DFT results

[HSE06] an O vacancy near the interface of monoclinic ZrO2(001) on amorphous SiO2, 0.6 Å into the amorphous SiO2 from interface 2, at a site bonded to 1 Si + 1 Zr (remark: one site in one model; shallow levels aren't counted): stable charge q for E_F at the VBM of monoclinic ZrO2 = 2 e, q_stable (E_F at CBM of m-ZrO2) = -1 e